First-principles data

Bis(cyclopentadienyl)nickel adsorbed on amorphous SiO2 with 4.1 OH per nm² (1.45 nm² cell, gas at 10 Pa) was studied in transition-state theory on ωB97M-V//r2SCAN+rVV10 (remark: not checked against measurements; one patch of a glass that a learned potential made; the slab has a lower form), where its log10 of the equilibrium fractional coverage of the molecular (non-dissociated) precursor state at 250 °C, ignoring its reactions equals -4.7.
The reaction O-[C4H12NSi]* + MoO2Cl2 → O-MoO2Cl* + [C4H12NSi]Cl at a full inhibitor layer of bis(dimethylamino)dimethylsilane (bound by SiMe2(NMe2)2 + H* → SiC4H12N* + C2H7N; 1.7 per nm²), less one molecule per cell, on a-HfO2 slab with 6.7 surface OH per nm² (1.19 nm² cell) was studied in r2SCAN+rVV10 (remark: one patch of a glass that a learned potential made), where its Bader charge of the reacting O atom at the transition state equals -1.25 e, its Bader charge of the reacting Si atom at the transition state equals 2.98 e, its Bader charge of the reacting Mo atom at the transition state equals 2.63 e and its Bader charge of the reacting Cl atom at the transition state equals -0.72 e.
Within transition-state theory on rev-vdW-DF2//r2SCAN+rVV10, the reaction C4H11Si* → C4H9* + H2Si* at a full inhibitor layer of butylsilane (bound by SiH3(nBu) → SiC4H11* + ½ H2; 4.7 per nm²) on clean tungsten (110) surface (1.48 nm² cell) (remark: r2SCAN+rVV10 missed its lab check on layers' densities and losses; a higher saddle may lie on the way; with estimated vibrations) is found to have an Arrhenius Ea,fwd at 250 °C of 2.01 eV, a log10[k₊ (s⁻¹)] for the forward reaction at 250 °C of -6.0 and a log10(forward TOF / s⁻¹) at 250 °C, without the back reaction of -6.0.
The reaction [C2H5S]* + Ru(tmm)(CO)3 → [C2H5S]Ru(tmm)(CO)2* + CO (Ru(tmm)(CO)3 = tricarbonyl(trimethylenemethane)ruthenium) at a full inhibitor layer of diethyl disulfide (bound by Et2S2 → 2 C2H5S*; 2.5 per nm²) on clean ruthenium (0001) surface (1.57 nm² cell) was studied in r2SCAN+rVV10 (remark: not checked against measurements; from a constrained structure, not a true saddle), where its apparent barrier (transition state vs. separated reactants) equals 2.82 eV and its Ea from the adsorbed state equals 3.24 eV.
Within transition-state theory on rev-vdW-DF2//r2SCAN+rVV10, the reaction [C2H5S]* + Mo(CO)6 → [C2H5S]Mo(CO)5* + CO at a full inhibitor layer of diethyl sulfide (bound by Et2S → C2H5S* + C2H5*; 2.2 per nm²), less one molecule per cell, on bare TiN(100) surface (1.78 nm² cell, gas at 10 Pa) (remark: not checked against measurements; an unconfirmed saddle; with estimated vibrations) is found to have a log10(net TOF / s⁻¹) at 150 °C, without competing reactions of -4.7, a log10(net TOF / s⁻¹) at 250 °C, without competing reactions of -4.2 and a log10(net TOF / s⁻¹) at 350 °C, without competing reactions of -3.8.